First-principles data

monoclinic PbTe5O11 (C2/c) by r2SCAN → m*h,b 2.3 m0, hole mass 3° off the c-axis 4.0 m0, valence-band hole effective mass at an angle of 3° to the reciprocal axis a* 5.5 m0
hexagonal BaMg5 (P6/mmm) by r2SCAN → interband ε2 at 3 eV 6.0, interband ε2 at 5 eV 1.3
tetragonal Sc2FeAu (P4/mmm) by r2SCAN → site-projected magnetic moment of Sc -0.32 μB, site-projected magnetic moment of Fe 2.28 μB
triclinic C18H12CrF6 (P-1) by r2SCAN+rVV10 → average QTAIM atomic volume of Cr 9.3 Å3, average QTAIM atomic volume of C 9.5 Å3, average QTAIM atomic volume of H 6.5 Å3, average QTAIM atomic volume of F 15.4 Å3
rhombohedral Ba2AgO2Br (R-3m) by HSE06 → theoretical smallest direct gap 4.00 eV, theoretical Eg^SOC 3.95 eV
trigonal CaMnSnBr6 (P-31c) by r2SCAN+U+rVV10 → in-plane (ab) electron effective mass 0.84 m0, electron mass parallel to the c-axis 0.59 m0
monoclinic MnVO4·H2O (C2/c) by r2SCAN+U → DOS effective mass md* of the conduction band 2.1 m0, Nc at room temperature 7.8e+19 per cm³, energy offset of the next same-spin conduction band 0.80 eV, mh 5.0 m0, hole DOS mass mdh 5.2 m0, 300 K effective density of valence-band states NV 3e+20 per cm³
trigonal KBaCrCl6 (P-31c) by HSE06 → magnitude of the largest Cr magnetic moment within atomic spheres 2.77 μB
hexagonal ScNi2Sn (P6_3/mmc) by r2SCAN → bulk modulus 132 GPa
orthorhombic Eu5(BO3)3F (Pnma) by r2SCAN → average partial charge on europium by Bader partitioning 1.62 e, average partial charge on boron by Bader partitioning 2.38 e, average partial charge on oxygen by Bader partitioning -1.60 e, average partial charge on fluorine by Bader partitioning -0.85 e
hexagonal holmium digallide (HoGa2) (P6/mmm) by r2SCAN → rigidity modulus 63.2 GPa, Young modulus 152 GPa, Poisson ratio (ν) 0.20, density 8.27 g/cm³, bulk modulus (K) 81.5 GPa, universal elastic anisotropy index 0.17
monoclinic C13H13N3O (Pc) by r2SCAN+rVV10 shifted to the HSE06 gap → photon energy at which the direct absorption coefficient reaches 1 μm⁻¹ 3.94 eV, theoretical excess of the optical onset over the energy gap 0.00 eV, photon energy at which the direct absorption coefficient reaches 10 μm⁻¹ 3.96 eV, direct-transition absorption coefficient α(589 nm) 0.00 per μm, theoretical maximum power conversion efficiency of a 0.5 μm thick solar cell from direct absorption 0.1 %